According to r2SCAN meta-GGA, CaAu₆Ga₃ (space group No. 1) has a minimum Au–Ga interatomic distance of 2.48 angstrom and a minimum Ca–Au interatomic distance of 3.07 angstrom.

According to r2SCAN meta-GGA, YRh₂Ge₂ (space group No. 139) has a formation energy from the elements of -1.0 eV per atom.

At the r2SCAN+rVV10 level, Cs2SnGeBr6 (space group Fm-3m) shows a highest pure quadrupole resonance frequency of bromine of 98.6 MHz.

At the r2SCAN+rVV10 level, K₁₂O₃SI₄ (space group No. 229) shows a 5p orbital population per I atom (occupied states) of 5.7 and a normalized first moment of the occupied I 5p projected density of states about the VBM of -3.52 eV.